Computed values

tetragonal Zn2BeP2 [I-42d]; DFT (r2SCAN); epitaxial strain on silicon (001) at the optimal symmetry-conserving lattice match 2.1 %; misfit strain for the best simple symmetry-preserving match to Si(001) 2.1 %; epitaxial strain on Si(001) (best simple match) 2.1 %